Calculated properties

formula	symmetry	method	static dielectric constant
Ba3 Ga2 O9 W1	P-3m1, #164	PBEsol	39.1